Computed values

Within r2SCAN+rVV10, CuAsO4 in C2/m is found to have a one-dimensional r.m.s. amplitude of vibration of copper atoms at 298 K of 0.080 angstrom, a one-dimensional r.m.s. amplitude of vibration of arsenic atoms at 298 K of 0.069 angstrom and a one-dimensional r.m.s. amplitude of vibration of oxygen atoms at 298 K of 0.083 angstrom. Within r2SCAN+U, MgAlCrO4 in Imma is found to have a one-dimensional r.m.s. amplitude of vibration of magnesium atoms at 298 K of 0.065 angstrom, a one-dimensional r.m.s. amplitude of vibration of aluminum atoms at 298 K of 0.059 angstrom, a one-dimensional r.m.s. amplitude of vibration of chromium atoms at 298 K of 0.054 angstrom and a one-dimensional r.m.s. amplitude of vibration of oxygen atoms at 298 K of 0.064 angstrom. ordered NiGe0.25Si0.75 in P21/m was studied in r²SCAN, where its one-dimensional r.m.s. amplitude of vibration of nickel atoms at 298 K equals 0.069 angstrom, its one-dimensional r.m.s. amplitude of vibration of germanium atoms at 298 K equals 0.069 angstrom and its one-dimensional r.m.s. amplitude of vibration of silicon atoms at 298 K equals 0.072 angstrom. BaTaSbO6 in P-31c was studied in r²SCAN, where its one-dimensional r.m.s. amplitude of vibration of barium atoms at 298 K equals 0.104 angstrom, its one-dimensional r.m.s. amplitude of vibration of tantalum atoms at 298 K equals 0.083 angstrom, its one-dimensional r.m.s. amplitude of vibration of antimony atoms at 298 K equals 0.076 angstrom and its one-dimensional r.m.s. amplitude of vibration of oxygen atoms at 298 K equals 0.100 angstrom. chalcophanite (ZnMn3O7·3H2O) was studied in r2SCAN+U+rVV10, where its one-dimensional r.m.s. amplitude of vibration of zinc atoms at 298 K equals 0.088 angstrom, its one-dimensional r.m.s. amplitude of vibration of manganese atoms at 298 K equals 0.065 angstrom, its one-dimensional r.m.s. amplitude of vibration of oxygen atoms at 298 K equals 0.088 angstrom and its one-dimensional r.m.s. amplitude of vibration of hydrogen atoms at 298 K equals 0.216 angstrom. YCuHfS4 in Imma was studied in r²SCAN, where its one-dimensional r.m.s. amplitude of vibration of yttrium atoms at 298 K equals 0.094 angstrom, its one-dimensional r.m.s. amplitude of vibration of copper atoms at 298 K equals 0.122 angstrom, its one-dimensional r.m.s. amplitude of vibration of hafnium atoms at 298 K equals 0.085 angstrom and its one-dimensional r.m.s. amplitude of vibration of sulfur atoms at 298 K equals 0.088 angstrom. TbPd2Ge2 in I4/mmm was studied in r²SCAN, where its one-dimensional r.m.s. amplitude of vibration of terbium atoms at 298 K equals 0.091 angstrom, its one-dimensional r.m.s. amplitude of vibration of palladium atoms at 298 K equals 0.099 angstrom and its one-dimensional r.m.s. amplitude of vibration of germanium atoms at 298 K equals 0.091 angstrom. Within r²SCAN, Rb2MgFeH6 in P-3m1 is found to have a one-dimensional r.m.s. amplitude of vibration of rubidium atoms at 298 K of 0.149 angstrom, a one-dimensional r.m.s. amplitude of vibration of magnesium atoms at 298 K of 0.116 angstrom, a one-dimensional r.m.s. amplitude of vibration of iron atoms at 298 K of 0.107 angstrom and a one-dimensional r.m.s. amplitude of vibration of hydrogen atoms at 298 K of 0.175 angstrom. Mn2PS6 in P-31m was studied in r2SCAN+rVV10, where its one-dimensional r.m.s. amplitude of vibration of manganese atoms at 298 K equals 0.082 angstrom, its one-dimensional r.m.s. amplitude of vibration of phosphorus atoms at 298 K equals 0.085 angstrom and its one-dimensional r.m.s. amplitude of vibration of sulfur atoms at 298 K equals 0.087 angstrom. ZrFeIrAl in F-43m was studied in r²SCAN, where its one-dimensional r.m.s. amplitude of vibration of zirconium atoms at 298 K equals 0.053 angstrom, its one-dimensional r.m.s. amplitude of vibration of iron atoms at 298 K equals 0.062 angstrom, its one-dimensional r.m.s. amplitude of vibration of iridium atoms at 298 K equals 0.054 angstrom and its one-dimensional r.m.s. amplitude of vibration of aluminum atoms at 298 K equals 0.067 angstrom. nickel orthosilicate (Ni2SiO4) in Fd-3m was studied in r2SCAN+U, where its one-dimensional r.m.s. amplitude of vibration of nickel atoms at 298 K equals 0.060 angstrom, its one-dimensional r.m.s. amplitude of vibration of silicon atoms at 298 K equals 0.053 angstrom and its one-dimensional r.m.s. amplitude of vibration of oxygen atoms at 298 K equals 0.064 angstrom. Within r²SCAN, K3Ca2RuO6 in C2/m is found to have a one-dimensional r.m.s. amplitude of vibration of potassium atoms at 298 K of 0.108 angstrom, a one-dimensional r.m.s. amplitude of vibration of calcium atoms at 298 K of 0.077 angstrom, a one-dimensional r.m.s. amplitude of vibration of ruthenium atoms at 298 K of 0.061 angstrom and a one-dimensional r.m.s. amplitude of vibration of oxygen atoms at 298 K of 0.081 angstrom.